Calculated properties

lead fluoride PbF4 (I4/mmm, No. 139)
functional: r2SCAN+rVV10
EFG Vzz (Pb): -42.3 ×10²¹ V/m²
asymmetry parameter of the electric field gradient at Pb: 0.00

NiSe3O9 (Cc, No. 9)
functional: r2SCAN+U
EFG Vzz (Ni): 2.93 ×10²¹ V/m²
asymmetry parameter of the electric field gradient at Ni: 0.12
magnitude of CQ(Ni): 11.5 MHz
highest nuclear quadrupole resonance frequency of nickel: 5.75 MHz

C6H14Cl2N8Sn (P21/c, No. 14)
functional: r2SCAN+rVV10
EFG Vzz (Sn): -54.6 ×10²¹ V/m²
asymmetry parameter of the electric field gradient at Sn: 0.06
EFG Vzz (Cl): 8.83 ×10²¹ V/m²
asymmetry parameter of the electric field gradient at Cl: 0.37
magnitude of CQ(Cl): 17.4 MHz
highest nuclear quadrupole resonance frequency of chlorine: 8.92 MHz

Ni-Sn compound Ni2Sn5 (C2/c, No. 15)
functional: r²SCAN
EFG Vzz (Ni): 0.91 ×10²¹ V/m²
asymmetry parameter of the electric field gradient at Ni: 0.25
magnitude of CQ(Ni): 3.58 MHz
highest nuclear quadrupole resonance frequency of nickel: 1.81 MHz

V-Ru-Ga compound VRu4Ga3 (I4/mmm, No. 139)
functional: r²SCAN
EFG Vzz (V): -0.84 ×10²¹ V/m²
asymmetry parameter of the electric field gradient at V: 0.00
magnitude of CQ(V): 1.05 MHz
highest nuclear quadrupole resonance frequency of vanadium: 0.226 MHz
EFG Vzz (Ru): 0.67 ×10²¹ V/m²
asymmetry parameter of the electric field gradient at Ru: 0.34

ZrIrSn (P-62c)
functional: r²SCAN
EFG Vzz (Zr): -5.38 ×10²¹ V/m²
asymmetry parameter of the electric field gradient at Zr: 0.78
magnitude of CQ(Zr): 22.9 MHz
highest nuclear quadrupole resonance frequency of zirconium: 6.27 MHz
EFG Vzz (Sn): 5.42 ×10²¹ V/m²
asymmetry parameter of the electric field gradient at Sn: 0.97

Fr4MnSb2Cl12 (R-3m, No. 166)
functional: r2SCAN+U+rVV10
EFG Vzz (Mn): -0.23 ×10²¹ V/m²
asymmetry parameter of the electric field gradient at Mn: 0.02
magnitude of CQ(Mn): 1.84 MHz
highest nuclear quadrupole resonance frequency of manganese: 0.552 MHz
EFG Vzz (Sb): -8.82 ×10²¹ V/m²
asymmetry parameter of the electric field gradient at Sb: 0.01

Ba-Rh-Al compound BaRhAl4 (Pmma, No. 51)
functional: r²SCAN
EFG Vzz (Ba): -7.27 ×10²¹ V/m²
asymmetry parameter of the electric field gradient at Ba: 0.51
magnitude of CQ(Ba): 41.5 MHz
highest nuclear quadrupole resonance frequency of barium: 21.6 MHz
EFG Vzz (Rh): 3.61 ×10²¹ V/m²
asymmetry parameter of the electric field gradient at Rh: 0.46